We ran transition-state theory on rev-vdW-DF2//r2SCAN+rVV10 on the reaction Mo(MeCp)(CO)2(NO) → Mo(MeCp)(CO)(NO)* + CO (Mo(MeCp)(CO)2(NO) = dicarbonyl(methylcyclopentadienyl)(nitrosyl)molybdenum) at a full inhibitor layer of acetic acid (bound by AcOH + OH* → C2H3O2* + H2O; 3.4 per nm²), less one molecule per cell, on amorphous SiO2 film surface with an areal OH density of 4.1/nm² (supercell area 1.45 nm², p_gas = 10 Pa) (remark: not checked against measurements; an unconfirmed saddle; one patch of a glass that a learned potential made; the slab has a lower form; with estimated vibrations) and found that its log10 of the rate constant of the reaction from the adsorbed state in s⁻¹ (250 °C) is -5.2.